First-principles data

indium gallium zinc oxide (No. 10), P_O center, Ga and Zn ordered in rows, charge 0, spin 1/2, on the O site with 2 Ga and 2 Zn at a mean 2.03 Å, about Cs symmetry, nucleus: Zn with 4 O at 1.92 to 2.04 Å and 1 P at 2.42 Å, 2.42 Å from the atom with the most spin; DD-PBE0 on HSE06 geometries (remark: this charge is never the stable one; the isotropic part lacks core polarization); a_iso(⁶⁷Zn): 18.9 MHz; axial hyperfine parameter b(⁶⁷Zn) (where A∥ = a + 2b): 7.66 MHz
CH2-bridged OSG (SiCOH) with CH2 at 25% of the bridging sites (modeled as Si32C16O48H32), one H2 molecule, lowest-energy interstitial site of one cell, centre 2.77 Å from the nearest pristine host atom, shortest nonbonded contact H···H 2.72 Å; r2SCAN on r2SCAN+rVV10 geometries (remark: not checked against measurements; the glass is a bond-switching model); dissolution energy (referenced to the free gas, negative if favorable): -0.04 eV
aluminum replacing hafnium paired with a vacancy of oxygen at the 180-degree domain wall on (010) in polar orthorhombic (Pca21) HfO2, with tetragonal displacements inverted across the wall and no slip of the polar layers, giving local Pbca order, defect associate of charge +1 occupying (0, 0, 0) and (0.25, -0.25, -0.25) in reduced coordinates of the nonpolar parent, 3-fold oxygen site, 53 Å² of wall per associate, wall motion taking oxygen across the cation plane; LDA on r2SCAN+rVV10 geometries (remark: not checked against measurements); ΔE‡ for motion of the undefected domain wall, same area of wall: 0.840 eV
amorphous In-Ga-Zn oxide (In:Ga:Zn = 2:1:3), O atom (bonded to 1 In and 3 Zn; 2.92 Å from the defect) at an O vacancy holding one H (charge +1; as H on metal; the missing O was bonded to 1 In, 1 Ga and 2 Zn; nearest metals Ga at 1.8 Å, Zn at 2.0 Å, Zn at 2.4 Å, In at 2.6 Å and Zn at 3.5 Å); HSE06 on r2SCAN geometries (remark: such values missed their lab check; a learned potential made the glass); ¹⁷O quadrupolar coupling constant C_Q: -1.87 MHz
SrNiIn4 (No. 63), after r2SCAN structural relaxation, unit cell with a < c < b; r2SCAN + Boltzmann transport with a constant relaxation time (remark: this method missed its lab check on Hall coefficients for a constant mean free path); 295 K ordinary Hall coeff. (low field, B along a, − for electrons, + for holes): -0.361 ×10⁻¹⁰ m³/C; ordinary Hall coefficient for B ∥ b and ω_cτ ≪ 1 at 295 K (R_H < 0 for electrons): 0.442 ×10⁻¹⁰ m³/C; low-field ordinary Hall coefficient R_H at 295 K for B ∥ c: 2.71 ×10⁻¹⁰ m³/C; ordinary R_H at 295 K (low-field limit, directional average, negative if electron-like): 0.929 ×10⁻¹⁰ m³/C
single Ag adatom at an A step (with a square microfacet) of Co(0001); RPBE (remark: the same calculation in r2SCAN+rVV10 missed its lab check on barriers); upper-terrace diffusion barrier (hopping): 0.042 eV; edge-diffusion activation barrier at the lower step edge (hop mechanism): 0.133 eV; energy barrier for an adatom at the upper step edge to hop down to the lower terrace: 0.379 eV; Ehrlich–Schwoebel barrier for hopping (step-descent saddle energy minus terrace saddle energy): 0.313 eV; energy barrier for an adatom at the upper step edge to descend by exchange with a step-edge atom: 0.743 eV; E_ES (exchange), descent saddle relative to terrace saddle: 0.676 eV
monoclinic hafnium(IV) oxide (No. 14), V_O–C_O complex, charge -1, spin 1/2, on the O site with 4 Hf at a mean 2.20 Å and the O site with 3 Hf at a mean 2.08 Å, about C1 symmetry, nucleus: Hf with 5 O at 2.09 to 2.20 Å and 1 C at 2.11 Å, 4.1 Å from the atom with the most spin; hybrid DFT (HSE06); N↑ − N↓ in the atom's Voronoi cell: 0.149 electrons; site-projected net spin of s character (PAW sphere): 0.001 electrons; spin-up minus spin-down p occupation in the atom's PAW sphere: 0.003 electrons; d-orbital spin population in the atom's PAW sphere: 0.066 electrons
gaseous CuF2, name: copper difluoride; r2SCAN-D4//ωB97X-D3(BJ) (remark: not checked against measurements; a ground state's spin is unsure; an electronic state is unsure); AIE: 12.24 eV
reaction of [Si(C2H4NO2)(OH)3] with C2H5NO2 in water to give [Si(C2H4NO2)2(OH)2] and H2O, ligand, in any protonation state: glycinate; PBE0-D3(BJ)/SMD//B3LYP-D4 with 12 explicit outer waters (remark: not checked against measurements, and ωB97M-V/SMD's mean absolute error on binding constants is 1.8 log units); log10 equilibrium constant (25 °C): 1.0
Ga-P bond breaking by H2O in the water-solvated Ga(OH)2(H2O)-PH2 cluster model of GaP, 6 extra explicit H2O, pure water, hydrolysis reaction; PBE0-D3(BJ)/SMD//B3LYP-D4 (remark: this method missed its lab check; the change with temperature is unreliable; the metal has fewer neighbors than in many solids, so may react far more easily than its film; the metal may hold too few waters; ωB97M-V's barriers on metals are below measured ones); lg(k/s⁻¹) per bond from Eyring theory in pure H2O at 80 °C: 4.7; lg(k/s⁻¹) per bond from Eyring theory in pure H2O at 160 °C: 5.5
clean (0001) facet of Ru, HfCl4 adsorbed on a full inhibitor layer of ethanol (bound by EtOH → C2H5O* + ½ H2; 5.7 per nm²), less one molecule per cell,, 1.57 nm² of surface per supercell; optB88-vdW//r2SCAN+rVV10 (remark: not checked against measurements; the inhibitors move aside, over an unknown barrier); molecular adsorption energy (negative if bound): -2.28 eV
H2O + SiHCl(SiH3)2 → HCl + SiH(OH)(SiH3)2 (in water), 1 M in pure H2O, no dissociation, no explicit solvent waters; DLPNO-CCSD(T)/CBS//B3LYP-D4 plus ωB97M-V/SMD solvation (remark: checked against only a few measurements); free-energy change ΔG from reactants to products at 25 °C: 18.2 kJ/mol
[Cd(H2O)7]²⁺ + H2PO4⁻ = [Cd(H2PO4)(H2O)5]⁺ + 2 H2O (aqueous), ligand, in any protonation state: phosphate; r2SCAN-D4/SMD//B3LYP-D4 with 12 explicit outer waters (remark: the same calculation in ωB97M-V/SMD missed its lab check; the method's mean absolute error on like measurements is 1.9 log units); binding constant expressed as log10 K at 25 °C: 2.5
gaseous AsH2Ph, name: phenylarsine; binary-encounter-Bethe (BEB) theory on Hartree-Fock orbitals with an ωB97M-V threshold (remark: not checked against measurements); electron collisional ionisation rate coefficient in a Maxwellian plasma with kT_e = 2 eV: 6.7e-16 m³/s; electron collisional ionisation rate coefficient in a Maxwellian plasma with kT_e = 3 eV: 4.7e-15 m³/s; electron collisional ionisation rate coefficient in a Maxwellian plasma with kT_e = 5 eV: 2.7e-14 m³/s; electron collisional ionisation rate coefficient in a Maxwellian plasma with kT_e = 10 eV: 1.3e-13 m³/s
fragmentation of gaseous GeCl3(OSiH3) into GeCl3 and SiH3O⁻ upon electron capture; B2GP-PLYP-D3(BJ)//ωB97X-D3(BJ) (remark: not checked against measurements); 0 K thermochemical threshold energy: 1.24 eV
reaction Al(C2H5)2* + TiI4* → Al(C2H5)2I* + TiI3* on the Al-terminated Al3Ti(110) surface; optB88-vdW//rev-vdW-DF2 (remark: the same calculation in rev-vdW-DF2 missed its lab check; the saddle is only one stage's, and another may be higher; DFT didn't follow the whole path); activation barrier from reactants adsorbed at infinite separation: 0.19 eV
Pca2_1 Hf0.5Zr0.5O2 (010) slab in vacuum (8 cation layers), polar axis c, Hf and Zr in alternate planes, in-plane lattice relaxed, with areas as cut, bare; r2SCAN+rVV10 (remark: not checked against measurements); E_surf (mean of both faces): 2.19 J m⁻²; E − E(bulk monoclinic P21/c): 492.5 meV per cation; energy of the parent bulk crystal relative to the bulk monoclinic (P21/c) phase: 38.7 meV per cation; abs(E_vac(top face) − E_vac(bottom face)): 0.00 eV
proton bound to O at the head-to-tail 90° domain wall on (011) in polar orthorhombic (Pca21) HfO2, a twin that exchanges b and c, by the operation (a,c,b), charge +1, defect at (0.25, 0.75, 0.75) of the non-polar parent's cell, 3-fold O site, one defect per 74 Å² of wall; r2SCAN on r2SCAN+rVV10 geometries (remark: not checked against measurements; the periodic cell distorts the wall's potential step; uncorrected for its images' field, which can attract the wall); magnitude of ΔE between the domains on either side of the wall: 0.003 eV
wurtzite aluminium nitride, C_Al center; hybrid DFT (HSE06); nearest-neighbour C–N distance, charge state +1: 1.56 Å; off-center distance of the C dopant, charge state +1: 0.02 Å; nearest-neighbour C–N distance, charge state -1: 1.56 Å; off-center distance of the C dopant, charge state -1: 0.98 Å
Ga-P bond breaking by H3PO4(aq) in GaP modeled as a Ga(OH)2(H2O)-PH2 cluster, with 3 extra explicit water molecules and 1 M etchant, route where the new group first attaches to the metal; r2SCAN-D4/SMD//B3LYP-D4 (remark: this method missed its lab check; the metal has fewer neighbors than in many solids, so may react far more easily than its film; the metal may hold too few waters; ωB97M-V's barriers on metals are below measured ones); effective activation Gibbs energy at 25 °C (maximum rise above the lowest preceding minimum, reactants included): 55.9 kJ/mol; decadic logarithm of the Eyring–Polanyi rate per bond in s⁻¹ at 25 °C with etchant at 1 mol dm⁻³: 3.0
reaction CCCHO* + O* → CCCO* + OH* on the Cu(111) surface; harmonic transition-state theory on RPBE//rev-vdW-DF2; log₁₀(k_1/s⁻¹), forward step, per site with θ = 1 for each adsorbed reactant, T = 200 °C: 7.9; log₁₀(k_1/s⁻¹), forward step, per site with θ = 1 for each adsorbed reactant, T = 300 °C: 8.8; log₁₀(k_1/s⁻¹), forward step, per site with θ = 1 for each adsorbed reactant, T = 400 °C: 9.4; log10 of the site-normalized backward rate constant in s⁻¹ at unit coverages, 300 °C: 2.3
Ba-doped orthorhombic Pbcn HfO2 with 3.12% of cation sites doped and charge-compensating O vacancies on 1.56% of O sites, in-plane lattice fixed to the polar phase's (001) plane at 0% biaxial strain, most stable orientation of this phase, one Hf31BaO63 special quasirandom structure; DFT (PBEsol) (remark: not checked against measurements); film energy relative to the polar orthorhombic phase (Pca2_1) film: 80.7 meV per formula unit
gaseous MgI(NH2)⁺, doublet, cation of: amidoiodomagnesium; ωB97X-D3(BJ); Hirshfeld atomic charge of Mg: 0.79 e; Hirshfeld atomic charge of I: -0.14 e; Hirshfeld group charge q(NH2) of the amido ligand: 0.35 e; Hirshfeld spin on Mg: 0.04; Hirshfeld spin on I: 0.00; Hirshfeld spin population on the NH2 ligand: 0.96
the gas-phase protolysis Ir(acac)(cod) + CH3OH → Ir(CH3O)(cod) + Hacac, Hacac: acetylacetone (enol), acac: acetylacetonate, cod: 1,5-cyclooctadiene; ωB97X-D3(BJ); Ir-O distance (new bond, first product): 1.93 Å; Mayer bond order between the newly bonded Ir and O atoms in the first product: 0.77; partial atomic charge (Hirshfeld) on Ir in product 1: 0.30 e; length of the newly formed H–O bond in the second product: 1.01 Å; second-product Mayer bond order for the newly created H–O bond: 0.86